Simulation summary

| compound | symmetry | method | result |
|---|---|---|---|
| Y2AsTe | P63/mmc, no. 194 | r2SCAN+rVV10 | bare Drude plasma energy 3.48 eV; minimum unscreened plasma energy over polarizations 1.31 eV; lowest-energy plasmon 16.04 eV; α_s (opaque sample) 62 %; light transmittance τ_v of a 10 nm layer 46 %; hyperbolic bandwidth 0.61 eV |
| ErBe13 | Fm-3c, no. 226 | DFT (r2SCAN) | bare Drude plasma energy 4.25 eV; lowest-energy plasmon 17.81 eV; α_s (opaque sample) 46 %; light transmittance τ_v of a 10 nm layer 27 %; mean ε2 over 800–2500 nm (interband only, no Drude term) 18 |
| BaPdBr5 | C2/c, no. 15 | r2SCAN+rVV10 | bare Drude plasma energy 2.03 eV; minimum unscreened plasma energy over polarizations 0.14 eV; lowest-energy plasmon 2.13 eV; spectral width of the transmission window above the plasmon 0.00 eV; α_s (opaque sample) 67 %; light transmittance τ_v of a 10 nm layer 52 % |
| Ca4Cu | C2/m | DFT (r2SCAN) | bare Drude plasma energy 3.15 eV; minimum unscreened plasma energy over polarizations 2.98 eV; lowest-energy plasmon 8.90 eV; Q_LSP (−ε′/ε″) at 633 nm 2.2; α_s (opaque sample) 25 %; light transmittance τ_v of a 10 nm layer 64 % |
| IrZn6 | Fm-3m, no. 225 | DFT (r2SCAN) | bare Drude plasma energy 4.44 eV; lowest-energy plasmon 13.74 eV; α_s (opaque sample) 42 %; light transmittance τ_v of a 10 nm layer 36 %; mean ε2 over 800–2500 nm (interband only, no Drude term) 46 |
| Ti3PtAl2C | Fd-3m, no. 227 | DFT (r2SCAN) | bare Drude plasma energy 1.84 eV; lowest-energy plasmon 18.49 eV; Q_LSP (−ε′/ε″) at 633 nm 0.02; α_s (opaque sample) 47 %; light transmittance τ_v of a 10 nm layer 29 %; mean ε2 over 800–2500 nm (interband only, no Drude term) 38 |
| Dy2Al3Si2 | C2/m | DFT (r2SCAN) | bare Drude plasma energy 4.34 eV; minimum unscreened plasma energy over polarizations 3.88 eV; lowest-energy plasmon 15.69 eV; α_s (opaque sample) 41 %; light transmittance τ_v of a 10 nm layer 16 %; hyperbolic bandwidth 0.00 eV |
| LaRuCu | Imma, no. 74 | DFT (r2SCAN) | bare Drude plasma energy 3.92 eV; minimum unscreened plasma energy over polarizations 2.91 eV; lowest-energy plasmon 10.64 eV; Q_LSP (−ε′/ε″) at 633 nm 0.04; α_s (opaque sample) 39 %; light transmittance τ_v of a 10 nm layer 17 % |
| La6RuZn5 | Immm, no. 71 | DFT (r2SCAN) | bare Drude plasma energy 3.06 eV; minimum unscreened plasma energy over polarizations 2.86 eV; lowest-energy plasmon 11.82 eV; Q_LSP (−ε′/ε″) at 633 nm 0.11; α_s (opaque sample) 38 %; light transmittance τ_v of a 10 nm layer 20 % |
| TiNb2Au | P4/mmm, no. 123 | DFT (r2SCAN) | bare Drude plasma energy 5.20 eV; minimum unscreened plasma energy over polarizations 4.12 eV; lowest-energy plasmon 14.38 eV; Q_LSP (−ε′/ε″) at 633 nm 0.34; α_s (opaque sample) 33 %; light transmittance τ_v of a 10 nm layer 19 % |
| V4MoFe | P4/mmm, no. 123 | DFT (r2SCAN) | bare Drude plasma energy 4.59 eV; minimum unscreened plasma energy over polarizations 2.89 eV; lowest-energy plasmon 12.14 eV; Q_LSP (−ε′/ε″) at 633 nm 0.06; α_s (opaque sample) 35 %; light transmittance τ_v of a 10 nm layer 15 % |
| BaPdAgSb2 | P4/nmm | r2SCAN+rVV10 | bare Drude plasma energy 3.94 eV; minimum unscreened plasma energy over polarizations 2.72 eV; lowest-energy plasmon 11.59 eV; Q_LSP (−ε′/ε″) at 633 nm 0.29; α_s (opaque sample) 43 %; light transmittance τ_v of a 10 nm layer 50 % |